Computed values

Calculations on a surface N atom (bonded to Ta, and to 2 Si of the adsorbate; 1.3 Å above the adsorbate-free surface's top heavy atom) beside reacted trisilylamine (split into SiH2 (on N and Ta), 3 × H (on Ta) and H4NSi2 (on N and Ta)) on TaN(100) (cubic, clean, distorted) (surface coverage 0.65 nm⁻²) with r2SCAN+rVV10 (remark: the thin slab distorts; the surface is metastable, as it has a lower form; other products may be lower) yield a bond length N-Ta of 2.01 Å, a shortest bond length N-Si (to the adsorbate) of 1.74 Å and a longest bond length N-Si (to the adsorbate) of 1.77 Å.
Calculations on N on O's site next to Ta on Zr's site in monoclinic ZrO2 (space group P21/c) (charge 0, at a 4-fold site of O, C1 symmetry) with r2SCAN meta-GGA yield a bond length N-Ta (at the defect) of 1.981 Å and a net spin moment of 0 μB.